Simulation summary

1. ScHf₂Zn (space group I4/mmm): r²SCAN mean atomic volume 20.4 Å3/atom
2. Pa₂Co₄GaP₃ (space group P4̄m2): r²SCAN mean atomic volume 14.1 Å3/atom
3. PdIn₄Ga (space group I4₁/amd): r²SCAN mean atomic volume 23.1 Å3/atom
4. Ca5Ge3H (space group I4/mcm): r²SCAN mean atomic volume 23.9 Å3/atom
5. RbMgPuSe₃ (space group Cmcm): r²SCAN+rVV10 mean atomic volume 30.4 Å3/atom
6. K₄Pa₃UN₈ (space group R3̄m): r²SCAN mean atomic volume 17.8 Å3/atom
7. Zr₂TiNi₄Sb₄ (space group Pm): r²SCAN mean atomic volume 18.3 Å3/atom
8. V₄GaSn (space group P4/mmm): r²SCAN mean atomic volume 15.2 Å3/atom
9. RbBa₂ReO₆ (space group P2₁/c): r²SCAN mean atomic volume 17.2 Å3/atom
10. Mg₂RhHg₂ (space group I4/mmm): r²SCAN mean atomic volume 18.8 Å3/atom
11. Zn2Sn2Sb3P (space group C2): r²SCAN+rVV10 mean atomic volume 28.6 Å3/atom
12. Ba₃Ga₂ (space group Cmmm): r²SCAN mean atomic volume 40.3 Å3/atom
13. NiRu₂Ir₃ (space group P2₁/m): r²SCAN mean atomic volume 13.4 Å3/atom
14. Nd(HF)(BF₄)₂F (space group P2₁/m): r²SCAN mean atomic volume 12.0 Å3/atom
15. Li₂ScPuO₆ (space group R3): r²SCAN+U mean atomic volume 11.2 Å3/atom
16. Ca₃BiP (space group C2/m): r²SCAN+rVV10 mean atomic volume 28.7 Å3/atom